First-principles data

## 3C-SiC (F-43m), N on C's site next to a vacancy of Si, 3C polytype, charge -1, spin 1, about C3v symmetry, nucleus: Si with 4 C at 1.87 to 1.89 Å, 4.64 Å from the atom with the most spin, mean of 3 alike
r²SCAN on HSE06 geometries results
remark: the isotropic part lacks core polarization
isotropic HFCC of ²⁹Si: -1.69 MHz
anisotropic ²⁹Si hyperfine constant b (A∥ = a + 2b): -0.37 MHz

## diamond cubic Si (Fd-3m), interstitial Ti, charge 0, spin 1, about C3v symmetry, nucleus: Si with 4 Si at 2.35 to 2.36 Å, 4.52 Å from the atom with the most spin, mean of 3 alike
PBEsol on HSE06 geometries results
remark: the ground state is unsure; the isotropic part lacks core polarization
isotropic HFCC of ²⁹Si: 3.58 MHz
anisotropic ²⁹Si hyperfine constant b (A∥ = a + 2b): -0.10 MHz